First-principles data

1. PbCd3Se4 in I-42m: PBEsol lattice constant a 6.278 Å, lattice constant c 12.45 Å, density 5.823 g/cm³, mean distance to the nearest neighbour 2.678 Å, mean distance from Cd to its 4 nearest neighbours 2.650 Å
2. V2CS in P6_3/mmc: PBEsol lattice constant a 3.074 Å, lattice constant c 10.66 Å
3. Cr2InCl6 in P-31m: r²SCAN lattice constant a 6.293 Å, lattice constant c 7.019 Å, density 2.977 g/cm³, mean distance to the nearest neighbour 2.504 Å, shortest distance between two atoms 2.423 Å
4. Ni3Si in Pm-3m, Cd substituting for Ni, 1 in 24: r²SCAN lattice constant a 3.498 Å, mean distance from the doped site to its 12 nearest neighbours 2.562 Å, change in volume per atom 2.933 %